Calculated properties

transition-state theory on HSE06-D3(BJ)//r2SCAN+rVV10 with a CCSD(T) cluster correction predicts that the reaction O-H* + O-Nb(OEt)4* → (O)2Nb(OEt)3* + EtOH (later ligand exchange; following O-H* + Nb(OEt)5 → O-Nb(OEt)4* + EtOH; the grafted Nb is bonded to one O and one OH of the surface) on amorphous SiO2 with 4.1 OH per nm² (1.45 nm² cell) (remark: r2SCAN+rVV10 missed its lab check on barriers; one patch of a glass that a learned potential made; the products lie above the transition state) has a lg(k/s⁻¹) for passage through the transition state at 100 °C of 8.2, a lg(k/s⁻¹) for passage through the transition state at 200 °C of 9.0, a lg(k/s⁻¹) for passage through the transition state at 300 °C of 9.6 and a lg(k/s⁻¹) for passage through the transition state at 400 °C of 10.0.
transition-state theory with Eckart tunneling on PBE0-D3(BJ)//ωB97X-D3(BJ) predicts that the gas-phase ligand exchange NbH2Cl3 + SiH4 → NbH3Cl2 + SiH3Cl (remark: not checked against measurements; a lower saddle may exist) has a log10(k$_∞$/cm³ molecule⁻¹ s⁻¹) at 100 °C of -23.8, a log10(k$_∞$/cm³ molecule⁻¹ s⁻¹) at 200 °C of -21.7, a log10(k$_∞$/cm³ molecule⁻¹ s⁻¹) at 300 °C of -20.3 and a log10(k$_∞$/cm³ molecule⁻¹ s⁻¹) at 400 °C of -19.3.
PBEsol predicts that a single zirconium atom on the (111) face of platinum (remark: the same calculation in r2SCAN+rVV10 missed its lab check on barriers) has a hopping diffusion barrier E$_{hop}$ along the lowest-barrier direction of 0.209 eV.
DD-PBE0 on HSE06 geometries gives Ga$_\text{Si}$–Cr$_\text{i}$ in Si (charge 0, spin 5/2, about C3v symmetry, nucleus: Si with 4 Si at 2.32 to 2.42 Å and 1 Cr at 2.50 Å, 2.5 Å from the atom with the most spin, mean of 3 alike) a Voronoi spin population of the atom of 0.107 electrons.
LAK on r2SCAN geometries gives a Zn atom (neighbours O at 1.93, 1.96, 2.02 and 2.07 Å; nearest metal In at 2.86 Å; 4.72 Å from the defect) at an O vacancy with one H 2.4 Å away (charge 0; as H on metal; the missing O was bonded to 2 In and 2 Zn; the metals nearest to the vacant site are In at 1.8 Å, In at 2.0 Å, In at 2.5 Å, Zn at 2.5 Å and Zn at 2.8 Å) in amorphous In-Ga-Zn oxide (In:Ga:Zn = 5:1:6) (remark: not checked against measurements; a learned potential made the glass; it may ionize in a larger cell; the isotropic part lacks core polarization; this form is never the stable one in HSE06) an isotropic ⁶⁷Zn hyperfine coupling constant of 13.4 MHz, a smallest-magnitude ⁶⁷Zn A-tensor principal component of 12.6 MHz, a ⁶⁷Zn HFC tensor principal value of intermediate magnitude of 12.9 MHz and a largest-magnitude ⁶⁷Zn A-tensor principal component of 14.8 MHz.
r2SCAN-D4//ωB97X-D3(BJ) gives gaseous Mo(C2H5)I3 (remark: the singlet is spin-contaminated, so the true gap may be twice this) a spin-state splitting (singlet minus triplet) of 41.6 kJ/mol.
rev-vdW-DF2 gives one Br atom filling a single Ti vacancy 5.1 Å beneath the Si/Ti-terminated (210) facet of TiSi (lattice parameters b < c < a) a perpendicular height of bromine measured from the outermost atoms of the clean surface of -5.53 angstrom, a Δr(Br) relative to the lattice site of 0.77 angstrom, a r(Br–nearest Si) of 2.29 angstrom, a r(Br–nearest Ti) of 2.61 angstrom, a net Bader charge of Br of -0.75 e and a maximum atomic displacement d$_{max}$ in the host of 0.45 angstrom.
rev-vdW-DF2 predicts that an ordered monolayer of the carboxylic acid C7H6O2 (R-COOH → RCOO* + ½ H2, R = phenyl) on clean TiC(100) surface (surface density 3.57 molecules per nm², 1 in each cell) (remark: this kind of calculation missed its lab check) has a ML thickness (top atom of uncoated substrate to top atom of film, leaving out H) of 6.9 angstrom.
r2SCAN gives C$_\text{Al}$–La$_\text{Al}$ in alpha-Al$_2$O$_3$ [R$\bar{3}$c, No. 167] (charge +1, C1 symmetry, local vibrational mode: the highest of 3) (remark: its lab check passed, but had no case like this) a harmonic isotope shift ν(¹³C) − ν(¹²C) for substitution of the defect C atom of -42.0 cm-1 and a harmonic wavenumber shift Δν for ¹⁸O-for-¹⁶O substitution at one oxygen atom 1.28 Å from the defect's carbon of -12.9 cm-1.
HSE06 predicts that Be$_\text{Si}$–Mg$_\text{Si}$ in 4H-CSi (4H polytype, charge -1, spin 1/2, on the hexagonal site of Si and the hexagonal site of Si, about C1 symmetry, nucleus: C with 3 Si at 1.83 to 1.85 Å and 1 Mg at 2.12 Å, 3.38 Å from the atom with the most spin) (remark: may be spin-contaminated) has an A$_{iso}$(¹³C) of 22.1 MHz, an axial component b of the carbon-13 hyperfine tensor (A∥ = a + 2b) of 14.0 MHz, a Voronoi spin population of the atom of 0.142 electrons, a spin-up minus spin-down s occupation in the atom's PAW sphere of 0.006 electrons and a PAW-sphere p spin population of the atom of 0.081 electrons.
a mean-field microkinetic model on rev-vdW-DF2 (worse than guessing on published processes) gives thermal-mode ALD Ir on Ir(111) (precursor: Ir(CH2CHCH2)(CO)3, co-reactant: (CH3)2NNH2) (doses: 10 Pa for 2 s then 100 Pa for 10 s, with 5 s purges) (remark: this model missed its lab check; the model has no sink for the precursor's carbon, so any that stays limits growth; no growth of Ir, with solid C favoured; that may be false, as this functional puts deposition too far uphill) a net GPC (Ir, 200 °C) of 0.088 atoms/nm².
HSE06 gives Cr$_\text{Ga}$ in AlGaSb$_2$ [P$\bar{4}$m2, No. 115] (alloy with an ordered atomic arrangement) (remark: this method missed its lab check) a most positive stable charge state of 0.00 e.
r2SCAN+rVV10 on rev-vdW-DF2 geometries gives an ordered monolayer of the carboxylic acid C7HF5O2 (R-COOH → RCOO* + H*, R = pentafluorophenyl, H* on a surface anion) on bare monoclinic HfO2(-111) (2.29 molecules per nm², 1 per cell) (remark: not checked against measurements) an average reaction energy per adsorbate (uncoated surface and gas as reference, negative = favourable) of -3.22 eV.
rev-vdW-DF2 predicts that the reaction Al(CH3CH(CH2)CH3)3(g) + NiCp(NO)(g) → NiAl(s) + 4/5 CpH(g) + CH3CH(CH3)CH3(g) + 2 CH3C(CH2)CH3(g) + CO(g) + 3/5 H2(g) + 1/2 N2(g) (remark: this method missed its lab check, putting depositions too far uphill) has a reaction energy without zero-point or thermal corrections of -1.43 eV, a free energy change of the reaction at 200 °C, 1 bar of each gas of -4.56 eV, a free energy change of the reaction at 300 °C, 1 bar of each gas of -5.14 eV and a free energy change of the reaction at 400 °C, 1 bar of each gas of -5.72 eV.
r2SCAN gives C$_\text{Ge}$–P$_\text{Ge}$ in Ge (total spin moment of 1 μB in the 0 charge state and 0 μB in the -1 charge state) (remark: the pair isn't bound at some charges; such values missed their lab check) an emission FWHM at 0 K for hole capture in charge state -1 of 0.12 eV.
DD-PBE0 on HSE06 geometries gives Nb$_\text{Zr}$–Sr$_\text{Zr}$ in m-O$_2$Zr (charge 0, spin 1/2, about C1 symmetry, nucleus: Zr with 7 O at 2.04 to 2.32 Å, 3.91 Å from the atom with the most spin) (remark: this charge is never the stable one; the sign means little, as η is near 1) a ⁹¹Zr quadrupole coupling constant C$_Q$ of 24.3 MHz.